| crystal | space group | case | method | remark | result |
|---|---|---|---|---|---|
| Ba2O6SnZr | No. 123 | indium replacing zirconium, on 1 of 4 sublattice sites | DFT (r2SCAN) | doubtful: the moment doesn't fit the electron count, so bands are partly filled on this k-mesh | total magnetization of the cell 0.777 μ_B; largest single-site spin moment (m_max) 0.052 μ_B |
| NaCuO2 | Cmcm | neutral Na interstitial, 32-atom cell | DFT (PBEsol) | doubtful | total magnetization of the cell 0.109 μ_B; largest single-site spin moment (m_max) 0.014 μ_B |
| AlAuC2N4 | No. 12 | boron replacing carbon, with 16.7% boron | DFT-LDA | doubtful | total magnetization of the cell 0.006 μ_B; largest single-site spin moment (m_max) 0.002 μ_B |
| AlGa4InP6 | No. 156 | neutral gallium vacancy defect (site 2 of 4), 36-atom supercell | DFT-LDA | doubtful: the moment doesn't fit the electron count, so bands are partly filled on this k-mesh | total magnetization of the cell 0.893 μ_B; largest single-site spin moment (m_max) 0.190 μ_B |
| MnO | No. 166 | nitrogen replacing oxygen, on 1 of 14 sublattice sites | PW91 | doubtful | total magnetization of the cell 0.018 μ_B; largest single-site spin moment (m_max) 4.253 μ_B |
| CuAu-ordered AlAs2In | No. 115 | neutral arsenic vacancy defect, +2% biaxial strain in the (001) plane, 32-atom supercell | DFT-LDA | doubtful | total magnetization of the cell 0.000 μ_B; largest single-site spin moment (m_max) 0.000 μ_B |
| BaO6SrTiZr | No. 216 | bismuth replacing titanium, on 1 of 4 sublattice sites | revPBE | doubtful | total magnetization of the cell 0.407 μ_B; largest single-site spin moment (m_max) 0.055 μ_B |
| F4InTi | No. 215 | lead replacing indium, on 1 of 4 sublattice sites | DFT (PBEsol) | - | total magnetization of the cell 5.002 μ_B |